DFT results

## zirconium disilicide (Cmcm), rearranged defect that replaces one Zr with B
DFT-PBEsol results
remark: not checked against measurements
formation energy relative to the most stable B site in the extreme Zr-rich limit, where a native defect has zero formation energy: 5.12 eV
formation energy relative to the most stable B site in the extreme Si-rich limit, where a native defect has zero formation energy: 0.00 eV
defect formation energy relative to the lowest-energy B site, with chemical potentials halfway between their extremes: 2.38 eV